First-principles data

vacancy-ordered double perovskite cesium hexabromopalladate(IV), temperature: 300, carriers: electrons, doping: 19
functional: DFT (r2SCAN)
conduction-band deformation potential: 1.5 eV
electronic contribution to the dielectric constant as entered in AMSET: 4.1
static dielectric constant used in AMSET: 6.3
effective phonon energy for polar optical scattering: 10 meV
input longitudinal modulus for the AMSET calculation: 20 GPa